DFT results

HSE06 (relaxed in HSE06) gives O interstitial in amorphous InGaZnO₄ (at a site where it rests at charge 0 as a peroxide ion, with O bonded to In at 2.24 Å, In at 2.25 Å, In at 2.30 Å, and O bonded to Ga at 2.09 Å, Ga at 2.32 Å) (remark: a learned potential made the glass; not checked against measurements, and a related check on crystals missed; one site in one model) an effective electron correlation energy (U) of -0.24 eV. DFT (LDA) gives a 3-layer stack of H-MoTe2 in AbA BcB CaC stacking (stacking listed bottom to top, anions in uppercase, under an out-of-plane electric field D/ε0, positive pointing up, fixed atomic positions) (remark: not checked against measurements) a calculated bandgap at an external field of 2 V/nm of 0.728 eV. DFT (r2SCAN) gives the Σ19 (532)[-111] symmetric tilt grain boundary in fcc Cu (remark: this method missed its lab check) a grain boundary formation energy of 0.943 J/m² and an area-normalized excess volume of 0.23 Å. CCSD(T)//PBE0-D3(BJ) predicts that the gas-phase reaction GaCl2(NEtMe) → GaCl2(NHMe) + C2H4 (remark: not checked against measurements) has an enthalpy of activation at 298 K (one step) of 301.7 kJ/mol. PBEsol ΔSCF on r2SCAN+rVV10 geometries predicts that a C atom (in CF2; bonded to 2 F, and to O and Si of the surface) of reacted CF2 (turned into CHF2O (with OH from the slab, on Si)) on SiO₂(101) (α-cristobalite, single SiOH: 4.9 nm⁻²) (0.61 nm⁻² coverage) (remark: its lab check passed, but had no case like this; other products may be lower) has a BE(C 1s) relative to E_vac of the surface prior to adsorption (single-line experimental calibration) of 295.90 eV. optB88-vdW//rev-vdW-DF2 gives BBB(a) → B2(a) + B(a) on the Si-terminated (111) face of NiSi₂ (remark: not checked against measurements; the surface itself rearranges) a reaction energy with each species adsorbed separately of 0.89 eV. DD-r2SCAN gives a Ti–vacancy defect pair (Ti_{Hf}–V_{Hf}) in polar orthorhombic HfO₂ [Pca2₁, orthorhombic] (lowest formation energy configuration for each q) (remark: not checked against measurements) a minimum eigenvalue of the elastic dipole tensor P(q = -2), electron chemical potential at the VBM (positive for a defect that expands the host) of -7.4 eV, an elastic dipole tensor, middle principal component, q = -2, E_F at VBM, positive if the defect expands the lattice of 4.9 eV and a P_max(q = -2, E_F = E_VBM), largest eigenvalue of the elastic dipole tensor (positive = expansion) of 14.2 eV. binary-encounter-Bethe (BEB) theory on Hartree-Fock orbitals with an ωB97M-V threshold gives gaseous Te(CF3) (name: (trifluoromethyl)tellurium) (remark: not checked against measurements) a total electron-impact ionization cross section at the peak of 8.40 Å² and an electron energy at which the ionization cross section peaks of 86 eV. ωB97X-D3(BJ) predicts that the gas-phase complex formed between HfI₄ and Si(OH)(OSiH₃)₃ before they react to yield Hf(OSi(OSiH₃)₃)I3 and HI (singlet; second reactant: a molecular model of a lone silanol; surface modeled: silica) has a length of the Hf–I bond that is cleaved in the reaction of 2.77 Å, a Mayer bond order (MBO) of the Hf–I bond cleaved during the reaction of 1.04, a length of the H–O bond that is cleaved in the reaction of 0.97 Å, a Mayer bond order (MBO) of the H–O bond cleaved during the reaction of 0.88, a hafnium–oxygen distance for the bond that the reaction forms of 2.34 Å and a Mayer bond order of the new Hf–O bond made by the reaction of 0.35. harmonic transition-state theory on optB88-vdW//rev-vdW-DF2 predicts that the CH₃CH₂OH + F → CH₃CH₂O + HF reaction with all species adsorbed on Rh(111) (remark: the same calculation in rev-vdW-DF2 missed its lab check on barriers; a lower minimum lies just before the saddle) has a log₁₀(k_1/s⁻¹), forward step, per site with θ = 1 for each adsorbed reactant, T = 200 °C of 12.9, a log₁₀(k_1/s⁻¹), forward step, per site with θ = 1 for each adsorbed reactant, T = 300 °C of 13.0 and a log₁₀(k_1/s⁻¹), forward step, per site with θ = 1 for each adsorbed reactant, T = 400 °C of 13.0. HSE06+rVV10 on r2SCAN+rVV10 geometries gives single Ir atom on free-standing monolayer 1H-WS₂ with a V_WS6 vacancy complex (one W and its six S neighbours missing) (as-landed position, N_sheet = 74 with PBC) an E_HOMO − E_vac (atom side) of -6.05 eV and a LUMO level, with the atom-side vacuum level as zero of -5.41 eV. RPBE//r2SCAN+rVV10 gives a neutral In atom on Ga's site in clean GaN(0001)-2×2 with Ga adatoms, strained by +3.0% in its plane (in-plane supercell area 1.11 nm²) (remark: r2SCAN+rVV10 missed its lab check) a segregation energy from the fifth atomic layer to an adatom's place (negative if favourable) of -1.09 eV, a segregation energy from the fifth atomic layer to the top atomic layer (a site that bears an adatom) (negative if favourable) of -0.71 eV, a segregation energy from the fifth atomic layer to the top atomic layer (a threefold site) (negative if favourable) of -0.40 eV and an E_seg (atomic layer 5 → 3, negative if favorable) of -0.01 eV. optB88-vdW//rev-vdW-DF2 gives the reaction Ru(C6H6)(chd)(g) + 12 O2(g) → Ru(s) + 12 CO2(g) + 7 H2(g) (chd: 1,3-cyclohexadiene) (remark: this method missed its lab check, putting depositions too far uphill) an electronic energy of reaction of -48.51 eV, a reaction free energy at 200 °C with each gas at 1 bar of -52.64 eV, a reaction free energy at 300 °C with each gas at 1 bar of -53.31 eV and a reaction free energy at 400 °C with each gas at 1 bar of -54.01 eV. optB88-vdW//rev-vdW-DF2 gives the reaction Co(Me-amd)2* + H* → Co(Me-amd)* + HMe-amd* on Si-terminated CoSi2(111) (HMe-amd: N,N'-dimethylacetamidine, Me-amd: N,N'-dimethylacetamidinate) (remark: this method puts whole depositions too far uphill) a reaction energy with each species adsorbed separately of -0.70 eV. detailed balance with unit sticking on rev-vdW-DF2 predicts that cyclo[C(CHCH2)CHCHCHCHCH] adsorbed on Mo(321) (remark: this method missed its lab check on binding energies) has a base-10 logarithm of the desorption rate constant in s⁻¹ at 200 °C of -22.8, a base-10 logarithm of the desorption rate constant in s⁻¹ at 300 °C of -15.4 and a base-10 logarithm of the desorption rate constant in s⁻¹ at 400 °C of -10.2. transition-state theory on optB88-vdW//r2SCAN+rVV10 (no better than guessing on published processes) gives the initial uptake of (2,4-dimethylpentadienyl)(ethylcyclopentadienyl)ruthenium after the inhibitor acetylacetone (enol) (100 Pa; a full layer wherever it stays) on clean Ru(0001) vs. SiOCH modelled as methylated a-SiO₂ with 2.8 Si-CH₃/nm² and 1.4 OH/nm² (under 10 Pa of precursor) (remark: r2SCAN+rVV10 missed its lab check on sticking probabilities; first steps on ideal surfaces, not a film's selectivity; one patch of a glass that a learned potential made; the limits are for a further step that takes 1 s or no time; the slab may have a lower form; this approach missed its lab check on selectivity; uptake on Ru(0001) may be too high; uptake on SiOCH may be too low) a lower bound on the uptake rate on Ru(0001) relative to that on SiOCH at 150 °C, as log10 of -2.2 and a log10(uptake rate on Ru(0001) / uptake rate on SiOCH) at 150 °C, upper limit of -0.7. r2SCAN-D4//PBE0-D3(BJ) predicts that the gas-phase reaction Cu4Cl4 → 4 CuCl (remark: not checked against measurements) has an enthalpy change of dissociation at 298 K of 839.2 kJ/mol. RPBE predicts that the (101)[010] symmetric tilt GB in C11b-structured MoSi₂ (remark: not checked against measurements; the cut leaves faces that lie above the crystal's plain ones) has a separation energy of 4.22 J/m². B2GP-PLYP-D3(BJ)//ωB97X-D3(BJ) gives the gas-phase dissociative electron attachment e⁻ + Ru(iPrCp)2 → Ru(iPrCp)⁻ + iPrCp (remark: not checked against measurements; a ground state's spin is unsure) a minimum energy thermochemically required for the reaction at 0 K of 5.86 eV. HSE06 on r2SCAN geometries predicts that an O atom (bonded to 2 In and 2 Zn; 2.70 Å from the defect) at interstitial H (charge -1; as H on metal; nearest metals Zn at 1.7 Å, In at 2.0 Å, In at 3.0 Å, Zn at 3.1 Å and In at 3.5 Å) in amorphous indium gallium zinc oxide with an atomic ratio of In:Ga:Zn = 5:1:3 (remark: such values missed their lab check; a learned potential made the glass; usually not the lowest form at this charge) has an oxygen-17 quadrupolar coupling C_Q of 3.74 MHz. r2SCAN-D4/SMD//B3LYP-D4 with no outer waters predicts that the aqueous conversion of [CoF3(OH)(H2O)2]⁻ (octahedral, singlet) to [CoF3(OH)(H2O)]⁻ (trigonal bipyramidal, quintet) (water gained or lost referenced to the liquid) (remark: not checked against measurements; a species may have a lower form) has a standard Gibbs free energy change at 25 °C of -27.9 kJ/mol. r2SCAN on r2SCAN+rVV10 geometries gives the reaction Si-O + H2O → Si-OH + H-O of one molecule with one Si-O bond in amorphous Si₃₀B₈O₇₂ (borosilicate glass, 4 B : 15 Si) (at one 1.63 Å bond picked for a low transition state and for a low product, with the attacked Si bonded to 4 O, and the leaving O to 1 B and 1 Si at an angle of 137° to the bond) (remark: the same calculation in r2SCAN+rVV10 missed its lab check on reaction energies; the glass is a bond-switching model) a reaction energy relative to the gas-phase molecule and the pristine glass (negative = exothermic) of -0.64 eV. DFT (r2SCAN) gives a S–Li defect pair (S_{O}–Liᵢ) in ZnO (charge +1, atom: Li with 3 O at 1.93 to 1.94 Å, 6 Zn at 2.42 to 2.50 Å and 1 S at 2.57 Å, part of the defect) a ground-state q_Bader(Li) of 0.84 e. r2SCAN+rVV10 gives the reaction SiH4(g) + Cl* → H* + SiH3Cl(g) (exchange with a surface group; the two bonds swap partners) at a surface Si atom on Si(001)-(2×1):Cl (in-plane supercell area 2.36 nm²) a difference in zero-point energy between the transition state and the adsorbed state of 0.01 eV, a change in the transition-state energy on including ZPE, versus separated reactants of 0.04 eV, a ZPE contribution to the adsorption energy of the precursor state before reaction of 0.03 eV and a change in zero-point energy from the separated reactants to the separated products of 0.03 eV. DFT (r2SCAN) gives an isolated 1.38 nm thick (111) slab of Al [Fm3̄m, cubic] (6 ML thick) (remark: this method missed its lab check on elements' work functions) a work function of 4.07 eV. DFT (r2SCAN) predicts that Ge on Hf's site in HfZrO4 [Pc] (polar orthorhombic phase, Hf and Zr in alternate (001) planes, charge 0) has a net atomic charge from Bader analysis for one Zr atom 4.1 Å from the center of the defect of 2.67 e and a net atomic charge from Bader analysis for one O atom 4.9 Å from the center of the defect of -1.33 e. harmonic transition-state theory on r2SCAN+rVV10//rev-vdW-DF2 predicts that Al(C₂H₅)₂(CH₃)* dissociation to Al(C₂H₅)(CH₃)* + C₂H₅* on Al₃Ta(110)-Al (remark: the same calculation in rev-vdW-DF2 missed its lab check on barriers) has a log10(k_f/s⁻¹) at 200 °C of 10.0, a log10(k_f/s⁻¹) at 300 °C of 10.6, a log10(k_f/s⁻¹) at 400 °C of 10.9, a log10 of the reverse reaction rate per site in s⁻¹ at unit coverages and 300 °C of 11.1 and a reactive sticking coefficient at 300 °C (log10) of 0.0. ωB97M(2)//PBE0-D3(BJ) gives the gas-phase reaction Se(tBu)2 → SeH(tBu) + Me2C=CH2 (remark: not checked against measurements) a ΔH_rxn at 298 K of 72.2 kJ/mol. DFT (r2SCAN) gives an O atom (bonded to 3 In; 3.96 Å from the defect) at an O vacancy holding two H (charge 0; as two H on metals; the missing O was bonded to 4 In; nearest metals In at 2.1 Å, In at 2.4 Å, In at 2.7 Å, In at 2.8 Å and In at 3.5 Å) in amorphous In₂O₃ (a-In₂O₃) (remark: not checked against measurements; a learned potential made the glass; includes a lasting rearrangement of the glass; with the core hole its sign may differ) an initial-state chemical shift of the O 1s binding energy from its mean in the defect-free film of -0.12 eV and an initial-state O 1s core-level binding energy shift relative to the same atom in the defect-free structure of 0.04 eV. transition-state theory on rev-vdW-DF2//r2SCAN+rVV10 gives (benzene)(1,3-cyclohexadiene)ruthenium adsorbed on a full inhibitor layer of bis(dimethylamino)dimethylsilane (bound by SiMe2(NMe2)2 → SiC4H12N* + C2H6N*; 1.1 per nm²) on clean (100)-oriented TiN surface (in-plane cell area 1.78 nm²) (remark: not checked against measurements; its electronic state is in doubt; with estimated vibrations) an Arrhenius desorption activation energy of the intact molecule at 250 °C of 0.51 eV, a log10 of the molecular desorption rate constant in s⁻¹ at 150 °C of 11.8 and a log10 of the molecular desorption rate constant in s⁻¹ at 250 °C of 13.0. DFT (r2SCAN) gives WSi2 [I4/mmm] (C11b structure, in uniaxial strain normal to (001), lateral lattice held) (remark: past the first instability in r2SCAN) a bond distance r_W–Si (bond with the largest elongation, ε_tensile = 12%) of 2.984 Å, a bond distance r_W–Si (bond with the largest elongation, ε_tensile = 15%) of 3.096 Å, a bond distance r_W–Si (bond with the largest elongation, ε_tensile = 18%) of 3.214 Å and a bond distance r_W–Si (bond with the largest elongation, ε_tensile = 21%) of 3.338 Å. DFT (r2SCAN) predicts that As on Y's site in rhombohedral YOF [R-3m] has a d_NN(As–O) at q = +2 of 1.70 Å, an off-centre displacement of the As atom at charge +2 of 0.67 Å, a d_NN(As–O) at q = 0 of 1.84 Å, an off-centre displacement of the As atom at charge 0 of 0.37 Å, a d_NN(As–O) at q = -2 of 1.92 Å and an off-centre displacement of the As atom at charge -2 of 0.93 Å.